Calculated properties

Formula & Case & Functional & Remark & Result \\
\hline
Al(Me-amd)(CH3)* → Al(CH3)* + Me-amd* on Al/Co-terminated CoAl(110) & Me-amd: N,N'-dimethylacetamidinate & rev-vdW-DF2 & this method missed its lab check & activation barrier relative to the adsorbed reactant 0.16 eV \\
bond-breaking step that turns adsorbed PH2 into adsorbed PH plus hydrogen adatom on Al/Ir-terminated IrAl(110) & - & r²SCAN+rVV10//rev-vdW-DF2 & the same calculation in rev-vdW-DF2 missed its lab check; the saddle is mainly another motion than the bond's breaking & activation barrier relative to the adsorbed reactant 0.80 eV \\
the reaction CH3CH(CH3)O* → CH3C(CH3)O* + H* on Mo(110) & - & rev-vdW-DF2 & this method missed its lab check & activation barrier relative to the adsorbed reactant 0.81 eV \\
decomposition of adsorbed Ta(NH3)I4 to adsorbed Ta(NH2)I4 and adsorbed H on the nitrogen-terminated (10-11) face of ε-TaN & - & optB88-vdW//rev-vdW-DF2 & the same calculation in rev-vdW-DF2 missed its lab check; only an estimate, as no saddle converged; further bonds break past the saddle & activation barrier relative to the adsorbed reactant 0.83 eV \\
formation of CHCHCHC* and adsorbed atomic carbon from CCHCHCHC* on ruthenium (0001) precovered with N at an areal density of 3.9 at./nm² & 1.02 nm² surface supercell & r²SCAN+rVV10//rev-vdW-DF2 & the same calculation in rev-vdW-DF2 missed its lab check on clean surfaces' barriers; the layer rearranges into a higher form than its reference, and a lower one may exist; the search may have missed a lower arrangement of the layer & activation barrier relative to the adsorbed reactant 1.92 eV; reverse reaction barrier with respect to separately adsorbed products 0.87 eV; ETS(covered) − ETS(clean), both relative to the gas phase 1.31 eV \\
splitting of adsorbed SiBr4 into adsorbed SiBr3 and one bromine adatom on the silicon-terminated (210) face of HfSi (axis lengths b < c < a) & - & RPBE//rev-vdW-DF2 & the reactant is unbound in this method, so this means little & activation barrier relative to the adsorbed reactant 0.23 eV \\
reaction Mo((CH3)3CN)2(N(CH3)2)(NH2)* → Mo((CH3)3CN)2(HN(CH3)2)(NH)* on Mo/N-terminated β-Mo2N(001) & - & RPBE//rev-vdW-DF2 & - & activation barrier relative to the adsorbed reactant 1.69 eV \\
the reaction cyclo[C(CH2CH3)(SiH3)CHCHCHCH]* → cyclo[C(CH2CH3)(SiH2)CHCHCHCH]* + H* on Ni/Si-terminated NiSi(010) (axes b < a < c) & - & optB88-vdW//rev-vdW-DF2 & the same calculation in rev-vdW-DF2 missed its lab check & activation barrier relative to the adsorbed reactant 0.07 eV; apparent activation energy relative to the gas-phase reactant -2.43 eV \\